At the HSE06 on r2SCAN geometries level, an O atom (bonded to 3 Ga; 3.29 Å from the defect) at an O vacancy holding one H (charge -1; as H on metal; the missing O was bonded to 1 In, 1 Ga and 2 Zn; nearest metals Zn at 1.4 Å, Ga at 1.6 Å, Zn at 2.3 Å, In at 2.4 Å and Ga at 3.4 Å) in amorphous indium gallium zinc oxide with an atomic ratio of In:Ga:Zn = 1:3:2 (remark: such values missed their lab check; a learned potential made the glass; it may ionize in a larger cell; metals trap two of the electrons, and in HSE06 such forms are almost never as stable as charge +1; the sign means little, as η is near 1) shows a ¹⁷O quadrupole coupling constant (C_Q) of 4.91 MHz.
At the HSE06 on r2SCAN geometries level, an O atom (bonded to 1 In and 2 Ga; to 1 In, 2 Ga and 1 Zn without the defect; 3.65 Å from the defect) at an O vacancy (charge +2; the missing O was bonded to 1 In and 3 Zn; nearest metals Zn at 2.2 Å, In at 2.2 Å, Zn at 2.4 Å, Zn at 2.5 Å and Zn at 3.3 Å) in amorphous InGaZnO4 (remark: such values missed their lab check; a learned potential made the glass) shows a ¹⁷O quadrupole coupling constant (C_Q) of 5.06 MHz.
At the r2SCAN with semicore states level, an O atom (bonded to 1 In, 1 Ga and 2 Zn at 1.91 to 2.22 Å) in amorphous indium gallium zinc oxide with an atomic ratio of In:Ga:Zn = 5:1:6 (sample 1, generated by quenching, no defect introduced) (remark: such values missed their lab check; a learned potential made the glass) shows a ¹⁷O quadrupole coupling constant (C_Q) of 1.92 MHz.
According to LAK on r2SCAN geometries, an O atom (bonded to 3 Ga; 3.24 Å from the defect) at an O vacancy holding one H (charge -1; as H on metal; the missing O was bonded to 3 In and 1 Ga; nearest metals Ga at 1.7 Å, In at 1.8 Å, In at 2.5 Å, Ga at 3.6 Å and Ga at 3.7 Å) in amorphous indium-gallium oxide (1:1 In:Ga) (remark: such values missed their lab check; a learned potential made the glass; metals trap two of the electrons, and in HSE06 such forms are almost never as stable as charge +1) has a ¹⁷O quadrupole coupling constant (C_Q) of 4.70 MHz.
At the HSE06 on r2SCAN geometries level, an O atom (bonded to 2 Ga and 1 Zn; to 2 Ga without the defect; 2.29 Å from the defect) at an O vacancy holding one H (charge +1; as H on metal; the missing O was bonded to 1 Ga and 3 Zn; nearest metals Zn at 1.7 Å, Zn at 1.8 Å, Zn at 2.6 Å, Ga at 3.2 Å and Ga at 3.2 Å) in amorphous gallium-zinc oxide (1:1 Ga:Zn) (remark: such values missed their lab check; a learned potential made the glass; includes a lasting rearrangement of the glass) shows a ¹⁷O quadrupole coupling constant (C_Q) of 5.79 MHz.
According to LAK on r2SCAN geometries, an O atom (neighbours Zn at 1.98 Å (which has 3 O), Zn at 1.98 Å (4 O), In at 2.09 Å (5 O), In at 2.18 Å (6 O); 2.69 Å from the defect) at an O vacancy holding two H (charge 0; as two H on metals; the missing O was bonded to 1 In and 3 Zn; nearest metals Zn at 1.9 Å, Zn at 2.1 Å, Zn at 2.3 Å, In at 2.6 Å and Zn at 3.1 Å) in amorphous indium gallium zinc oxide with an atomic ratio of In:Ga:Zn = 1:1:4 (remark: such values missed their lab check; a learned potential made the glass) has a ¹⁷O quadrupole coupling constant (C_Q) of 1.93 MHz and an electric field gradient asymmetry parameter of 0.80.
At the r²SCAN level, an O atom (bonded to 4 In at 2.16 to 2.39 Å) in amorphous In-Ga-Zn oxide (In:Ga:Zn = 4:2:3) (defect-free, quenched sample 6) (remark: such values missed their lab check; a learned potential made the glass) shows a ¹⁷O quadrupole coupling constant (C_Q) of 2.19 MHz and an electric field gradient asymmetry parameter of 0.30.
At the r2SCAN with semicore states level, an O atom (bonded to 1 In, 1 Ga and 2 Zn at 1.87 to 2.17 Å) in amorphous indium gallium zinc oxide with an atomic ratio of In:Ga:Zn = 1:1:2 (sample 4, generated by quenching, no defect introduced) (remark: such values missed their lab check; a learned potential made the glass) shows a ¹⁷O quadrupole coupling constant (C_Q) of 2.38 MHz.
At the r2SCAN with semicore states level, an O atom (bonded to 4 In at 2.10 to 2.37 Å) in amorphous In2O3 (sample 3, generated by quenching, no defect introduced) (remark: such values missed their lab check; a learned potential made the glass) shows a ¹⁷O quadrupole coupling constant (C_Q) of -2.95 MHz.
At the LAK on r2SCAN geometries level, an O atom (bonded to 2 In and 1 Ga; 3.06 Å from the defect) at an O vacancy holding one H (charge -1; as H on metal; the missing O was bonded to 2 In and 1 Ga; nearest metals In at 1.8 Å, In at 2.2 Å, Ga at 2.9 Å, Ga at 3.2 Å and Ga at 3.2 Å) in amorphous indium-gallium oxide (2:1 In:Ga) (remark: such values missed their lab check; a learned potential made the glass; it may ionize in a larger cell; metals trap two of the electrons, and in HSE06 such forms are almost never as stable as charge +1) shows a ¹⁷O quadrupole coupling constant (C_Q) of 5.73 MHz.
According to r²SCAN, an O atom (bonded to 2 In and 2 Zn; 3.63 Å from the defect) at interstitial H (charge +1; as a hydroxyl; nearest metals Zn at 2.4 Å, In at 2.5 Å, In at 2.6 Å, In at 2.7 Å and In at 2.7 Å) in amorphous indium gallium zinc oxide with an atomic ratio of In:Ga:Zn = 4:1:1 (remark: such values missed their lab check; a learned potential made the glass) has a ¹⁷O quadrupole coupling constant (C_Q) of 2.14 MHz and an electric field gradient asymmetry parameter of 0.66.
At the LAK on r2SCAN geometries level, an O atom (bonded to 2 In and 1 Zn; 3.17 Å from the defect) at an O vacancy holding two H (charge +2; as one H on metal and a hydroxyl; the missing O was bonded to 3 In; nearest metals In at 1.8 Å, In at 2.3 Å, In at 2.3 Å, In at 3.2 Å and In at 3.6 Å) in amorphous indium gallium zinc oxide with an atomic ratio of In:Ga:Zn = 10:1:1 (remark: such values missed their lab check; a learned potential made the glass) shows a ¹⁷O quadrupole coupling constant (C_Q) of 3.69 MHz.
According to HSE06 on r2SCAN geometries, an O atom (bonded to 2 In and 1 Ga at 1.82 to 2.15 Å) in amorphous indium gallium zinc oxide with an atomic ratio of In:Ga:Zn = 3:1:1 (sample 3, generated by quenching, no defect introduced) (remark: such values missed their lab check; a learned potential made the glass) has a ¹⁷O quadrupole coupling constant (C_Q) of 6.20 MHz.
According to r2SCAN with semicore states, an O atom (bonded to 3 In and 1 Zn at 2.04 to 2.40 Å) in amorphous indium gallium zinc oxide with an atomic ratio of In:Ga:Zn = 2:1:1 (sample 7, generated by quenching, no defect introduced) (remark: such values missed their lab check; a learned potential made the glass) has a ¹⁷O quadrupole coupling constant (C_Q) of 2.61 MHz.
At the r²SCAN level, an O atom (bonded to 1 Ga and 3 Zn; 3.19 Å from the defect) at an O vacancy holding one H (charge -1; as H on metal; the missing O was bonded to 2 Ga and 2 Zn; nearest metals Ga at 1.1 Å, Ga at 1.7 Å, Zn at 2.5 Å, Ga at 3.2 Å and Zn at 3.4 Å) in amorphous gallium-zinc oxide (2:1 Ga:Zn) (remark: such values missed their lab check; a learned potential made the glass; metals trap two of the electrons, and in HSE06 such forms are almost never as stable as charge +1; includes a lasting rearrangement of the glass) shows a ¹⁷O quadrupole coupling constant (C_Q) of 3.74 MHz and an electric field gradient asymmetry parameter of 0.82.
According to HSE06 on r2SCAN geometries, an O atom (bonded to 3 Ga; to 3 Ga and 1 Zn without the defect; 2.95 Å from the defect) at an O vacancy holding two H (charge 0; as two H on metals; the missing O was bonded to 1 In and 2 Ga; nearest metals Ga at 2.1 Å, Ga at 2.4 Å, In at 2.5 Å, Ga at 2.9 Å and Ga at 3.3 Å) in amorphous indium gallium zinc oxide with an atomic ratio of In:Ga:Zn = 1:4:1 (remark: such values missed their lab check; a learned potential made the glass) has a ¹⁷O quadrupole coupling constant (C_Q) of 4.30 MHz.
At the LAK on r2SCAN geometries level, an O atom (bonded to 4 In at 2.15 to 2.22 Å) (the 2nd highest in coupling of 3 such) in amorphous indium gallium zinc oxide with an atomic ratio of In:Ga:Zn = 5:1:3 (sample 1, generated by quenching, no defect introduced) (remark: such values missed their lab check; a learned potential made the glass) shows a ¹⁷O quadrupole coupling constant (C_Q) of -2.04 MHz.
According to HSE06 on r2SCAN geometries, an O atom (bonded to 1 In and 2 Zn at 1.86 to 2.13 Å) in amorphous indium gallium zinc oxide with an atomic ratio of In:Ga:Zn = 2:1:2 (sample 4, generated by quenching, no defect introduced) (remark: such values missed their lab check; a learned potential made the glass) has a ¹⁷O quadrupole coupling constant (C_Q) of -3.51 MHz.
According to LAK on r2SCAN geometries, an O atom (bonded to 3 In and 1 Zn at 1.90 to 2.38 Å) in amorphous In-Zn oxide (In:Zn = 1:1) (defect-free, quenched sample 1) (remark: such values missed their lab check; a learned potential made the glass) has a ¹⁷O quadrupole coupling constant (C_Q) of 2.29 MHz.
At the LAK on r2SCAN geometries level, an O atom (bonded to 3 In and 1 Zn; 2.94 Å from the defect) at an O vacancy holding one H (charge +1; as H on metal; the missing O was bonded to 2 In, 1 Ga and 1 Zn; nearest metals Zn at 2.0 Å, In at 2.1 Å, Ga at 2.3 Å, In at 2.5 Å and Zn at 3.2 Å) in amorphous indium gallium zinc oxide with an atomic ratio of In:Ga:Zn = 3:1:2 (remark: such values missed their lab check; a learned potential made the glass; the sign means little, as η is near 1) shows a ¹⁷O quadrupole coupling constant (C_Q) of 2.00 MHz.
At the HSE06 on r2SCAN geometries level, an O atom (bonded to 3 In and 1 Ga; 3.81 Å from the defect) at interstitial H (charge +1; as a hydroxyl; nearest metals Zn at 2.5 Å, Zn at 2.5 Å, Zn at 2.5 Å, Ga at 3.2 Å and Ga at 3.2 Å) in amorphous indium gallium zinc oxide with an atomic ratio of In:Ga:Zn = 1:2:1 (remark: such values missed their lab check; a learned potential made the glass) shows a ¹⁷O quadrupole coupling constant (C_Q) of -3.08 MHz.
At the HSE06 on r2SCAN geometries level, an O atom (neighbours Ga at 1.76 Å (which has 4 O), Ga at 1.84 Å (4 O), Ga at 2.31 Å (5 O); 2.77 Å from the defect) at an O vacancy (charge +2; the missing O was bonded to 3 Ga; nearest metals Ga at 2.1 Å, Ga at 2.4 Å, Ga at 3.0 Å, Ga at 3.2 Å and Ga at 3.5 Å) in amorphous Ga2O3 (remark: such values missed their lab check; a learned potential made the glass; the structure isn't a minimum in HSE06; includes a lasting rearrangement of the glass) shows a ¹⁷O quadrupole coupling constant (C_Q) of -4.91 MHz and an electric field gradient asymmetry parameter of 0.88.
According to LAK on r2SCAN geometries, an O atom (bonded to 4 Ga; 2.85 Å from the defect) at an O vacancy holding two H (charge +2; as one H on metal and a hydroxyl; the missing O was bonded to 1 In and 3 Ga; nearest metals Ga at 1.9 Å, Ga at 2.2 Å, Ga at 2.3 Å, In at 2.5 Å and Ga at 3.6 Å) in amorphous indium-gallium oxide (1:5 In:Ga) (remark: such values missed their lab check; a learned potential made the glass) has a ¹⁷O quadrupole coupling constant (C_Q) of -4.11 MHz.
At the LAK on r2SCAN geometries level, an O atom (bonded to 4 In; 3.77 Å from the defect) at an O vacancy holding two H (charge +2; as one H on metal and a hydroxyl; the missing O was bonded to 1 In and 2 Ga; nearest metals In at 1.8 Å, Ga at 1.8 Å, Ga at 2.7 Å, Ga at 2.9 Å and Ga at 3.5 Å) in amorphous In-Ga oxide (In:Ga = 3:1) (remark: such values missed their lab check; a learned potential made the glass) shows a ¹⁷O quadrupole coupling constant (C_Q) of 1.91 MHz.